Computed values

1. InAl3As4 (space group R3m): DD-r2SCANH computed energy band gap 1.92 eV
2. Cu3Ga2Al (space group P4/mmm, #123): DFT-LDA formation energy per atom -0.07 eV atom⁻¹
3. Ba3La4O9 (space group R-3, #148): MACE-MPA-0 (machine-learned potential) average volume per atom 20.2 Å^3/atom
4. Mg2CuAlSe4 (space group I-42m, #121), +3% (100) biaxial strain, out-of-plane dimension fixed: HSE mean NN distance 2.496 Å, smallest first-neighbour distance of selenium 2.436 Å, longest Se bond length in the first coordination shell 2.616 Å
5. SrPbCu2As2 (space group P-3m1, #164): r²SCAN average volume per atom 21.9 Å^3/atom
6. ordered Mg0.5Cd0.5S0.5Te0.5 (space group P3m1, #156): PET-OMAD-S (machine-learned potential) isotropic average of the lattice thermal conductivity tensor at 300 K 6.128 W/mK, lattice thermal conductivity perpendicular to the c axis at 300 K 6.118 W/mK, c-axis κ_lat at 300 K 6.148 W/mK, mean phonon thermal conductivity κph at 300 K, excluding phonon-isotope scattering 6.296 W/mK
7. LaAgTe (space group P4/nmm, #129): r²SCAN (remark: without LO-TO splitting) top zone-centre optical mode 139 cm^-1
8. HfSeTe (space group P3m1, #156): DFT-LDA near-Fermi-level density of states (DOS, window half-width ≈ 0.2 eV) 0.198 states/eV per atom, average Fermi velocity 3.479 10⁵ m/s
9. Ru2Rh2Co (space group Immm): r²SCAN average volume per atom 13.1 Å^3/atom
10. rhombohedral Sb (space group R-3m), +3% biaxial strain in the (10-10) plane: PET-OMAD-S (machine-learned potential) lowest optical phonon frequency at Γ (imaginary shown as negative) 88.89 cm^-1
11. GePb2Te3 (space group P-3m1, #164): GGA-PBEsol (remark: without LO-TO splitting) top zone-centre optical mode 141 cm^-1
12. Mg4Pt3AuAl2 (space group C2): PET-OMat-S (machine-learned potential) polycrystalline shear modulus in the Voigt-Reuss-Hill approximation 34.62 GPa, isotropic Young's modulus in the Voigt–Reuss–Hill (VRH) scheme 92.38 GPa, max. Γ phonon freq. (computed cell) 398.3 cm^-1, Voigt-Reuss-Hill Poisson ratio ν_VRH 0.334, aggregate compressional wave velocity VP 4.024 km/s, transverse wave speed cT in a polycrystalline solid 2.008 km/s
13. Pb4SnS5 (space group C2/m): PET-MAD-S 1.6 (machine-learned potential) polycrystalline shear modulus in the Voigt-Reuss-Hill approximation 27.18 GPa, isotropic Young's modulus in the Voigt–Reuss–Hill (VRH) scheme 70.17 GPa, Voigt-Reuss-Hill Poisson ratio ν_VRH 0.291, aggregate compressional wave velocity VP 3.635 km/s, transverse wave speed cT in a polycrystalline solid 1.975 km/s, Debye temperature from elastic wave velocities 220.3 K
14. La2CN2O2 (space group P-3m1, #164): GGA-PBEsol formation energy per atom -2.19 eV atom⁻¹
15. Ca4Pt2FeNiN2 (space group I4/mmm, #139), +1.6% (001) biaxial strain, out-of-plane dimension fixed: EV93 computed energy band gap 0.00 eV
16. ordered BaSe0.5Te0.5 (space group P4/mmm, #123): N12 average volume per atom 39.4 Å^3/atom
17. ordered In0.5Ga0.5S (space group Pmn21, #31): PET-OMAD-S (machine-learned potential) polycrystalline shear modulus in the Voigt-Reuss-Hill approximation 21.44 GPa, isotropic Young's modulus in the Voigt–Reuss–Hill (VRH) scheme 52.15 GPa, Voigt-Reuss-Hill Poisson ratio ν_VRH 0.216, aggregate compressional wave velocity VP 3.499 km/s, transverse wave speed cT in a polycrystalline solid 2.106 km/s, Debye temperature from elastic wave velocities 250.0 K
18. CoNi2Ga3 (space group P4/mmm): r²SCAN near-Fermi-level density of states (DOS, window half-width ≈ 0.2 eV) 0.481 states/eV per atom
19. Fe2Sb (space group P4/nmm, #129): r2SCAN+rVV10 computed energy band gap 0.00 eV
20. Ta2Si (space group P-3m1): DFT-LDA lowest optical phonon frequency at Γ (imaginary shown as negative) 121.5 cm^-1
21. BaTiTa2O8 (space group P-3m1, #164): GGA-PBEsol (remark: without LO-TO splitting) top zone-centre optical mode 970 cm^-1
22. indium monosulfide (space group R-3m, #166): MN12-SX computed min. direct gap 1.220 eV; vs experiment: InS (β, orthorhombic): smallest direct gap 2.58 eV
23. ordered AuSeI0.25Br0.75 (space group P1, #1): r²SCAN (remark: without LO-TO splitting) top zone-centre optical mode 248 cm^-1
24. CaYAgSe3 (space group Cmcm): HSE computed min. direct gap 2.381 eV